Q: What does PBE give for neutral interstitial H in NaH (sodium hydride) (space group I4/mmm) (32-atom supercell at +1% (001) epitaxial strain)?
A: The total spin moment per cell is 1 Bohr magnetons and the highest spin moment of any atom is 0.062 Bohr magnetons.

Task: estimate the PBEsol result for an In-on-Si substitution in wurtzite silicon carbide (substituted fraction x = 1/18) (remark: doubtful).
Answer: total spin moment per cell 0.227 Bohr magnetons and highest spin moment of any atom 0.019 Bohr magnetons

Task: estimate the PBEsol result for a N-on-O substitution in MgZnO₂ (space group R-3m) (substituted fraction x = 1/14).
Answer: total spin moment per cell 1 Bohr magnetons

Task: estimate the PBEsol result for neutral interstitial P in Al₂Ga₂PSb₃ (space group Amm2) (calculated in a cell of 32 atoms) (remark: doubtful: the moment doesn't fit the electron count, so bands are partly filled on this k-mesh).
Answer: total spin moment per cell 0.861 Bohr magnetons and highest spin moment of any atom 0.193 Bohr magnetons